Simulation summary

## InLaO12Sb2Ti2 (space group P2/c)
r²SCAN results
incompressibility: 146 GPa